DFT results

LDA gives a (010) film of TaW (about 12 Å thick ({110} on the underlying cubic axes)) a near-Fermi-level density of states (DOS, window half-width ≈ 0.2 eV) of 0.828 states/eV per atom.